DFT results

Sc2CF2 (space group R-3m, no. 166) by vdW-DF2 => m_e* 0.74 m0